Calculated properties

According to r2SCAN+rVV10, the (110) surface of Cd2OTe (I-42d) (4.1 Å film) has an ionization energy of 5.9 eV. According to HSE06@PBE, a (010) slab of orthorhombic GaAl2PAs2 (Imm2) (11.9 Å film) has an ionization energy of 5.7 eV. According to vdW-DF2, a (110) slab of tetragonal PbSr3Te4 (P4/mmm) (6.6 Å film) has an ionization energy of 5.0 eV. At the LDA level, the (010) surface of Mg2CdZnS4 (Cm) (4.0 Å film) shows an ionization energy of 6.7 eV.